1. KH₂MnPO₅ (space group Pmn2₁, no. 31): PBEsol+U (remark: not the ground state) CBM effective mass 0.46 m_0
2. ordered Hf₀.₂₅Zr₀.₇₅Zn₂ (space group P3m1, no. 156), neutral Zr_Zn center (site 1 of 4), 36-atom supercell: r2SCAN N(E) within ~0.4 eV of EF 0.849 states/eV per atom
3. (010) Pd₅Au₂Zn₂ surface (space group C2/m, no. 12), 6.0 Å thick layer: r2SCAN E_vac − EF 4.9 eV
4. GaAlP2 (space group P21/m): PET-OMAD-S (machine-learned potential) heat of formation -0.3 eV/atom
5. Ni7Sn8 (space group P2/m), neutral Ni-on-Sn antisite (next to 7 Ni), 30-atom cell, Ni-rich: LDA (remark: doubtful: it includes the strain energy of another functional's geometry) formation energy E_f 1.5 eV
6. WRu2Ni (space group P4/mmm), neutral N interstitial, 32-atom cell: r2SCAN+rVV10 N(E) within ~0.4 eV of EF 0.677 states/eV per atom
7. HfAu₅ (space group C2/m, no. 12): r2SCAN+SOC (remark: doubtful: it includes the strain energy of another functional's geometry) heat of formation -0.3 eV/atom
8. Hf₃PtS₈ (space group P2/m, no. 10), free-standing 2D crystal, 1L: r2SCAN CBM effective mass 0.58 m_0